Calculated properties

Mg4In2N (I41/amd) by HISS -> theoretical band-gap energy 0.00 eV
Ta3Nb2VC6 (C2/m), (010) surface, 4.7 Å film by HSE06 -> theoretical band-gap energy 0.00 eV
Cr4N (Fdd2), (010) surface, 9.2 Å film by HISS -> theoretical band-gap energy 0.00 eV
Cd4ZnS5, (010) slab, about 10 Å thick ({110} on the underlying cubic axes), with O for the outermost S by PBEsol -> theoretical band-gap energy 0.91 eV
AuAsTe, (010) slab, about 8 Å thick (on the ordered crystal's own axes), with P for the outermost As by HSE06 -> theoretical band-gap energy 0.00 eV
BaSr2PbO5 (P-42m) by WC -> theoretical band-gap energy 0.59 eV
BaSeS (Cmcm) by optB86b-vdW -> theoretical band-gap energy 1.05 eV
Heusler ZrPd2In, (110) surface, 6.9 Å film by PBEsol+DMFT -> theoretical band-gap energy 0.00 eV [measured: bulk ZrPd2In (Heusler, Fm-3m): band gap 0 eV (a metal, no gap)]
Sr3MgIn (Cmcm), (001) surface, 11.5 Å film by LDA -> theoretical band-gap energy 0.00 eV
GeTe (P212121) by HLE17 -> theoretical band-gap energy 0.76 eV [measured: GeTe (amorphous): optical gap 0.52 eV (298 K, photon energy where absorption coefficient is 100 cm-1)]
IrSbTe (P213), (001) surface, 9.6 Å film by vdW-DF-cx (remark: doubtful: the gap is so narrow that the bands may be crossed or inverted) -> theoretical band-gap energy 0.11 eV
BaCoTe2O8 (C2/m) by HSE06 -> theoretical band-gap energy 2.61 eV
Ca2Ni2Zn (Immm) by HSE06 -> theoretical band-gap energy 0.00 eV
Fe (R-3m), (0001) surface, 7.7 Å film by HSE06 -> theoretical band-gap energy 0.00 eV [measured: bulk Fe (Im-3m): band gap 0 eV (a metal, no gap)]
Cs4IrS3O (P1) by HSEsol (remark: not the ground state) -> theoretical band-gap energy 1.02 eV
CrAlF6 (R-3), (11-20) surface, 5.0 Å film by LDA -> theoretical band-gap energy 0.60 eV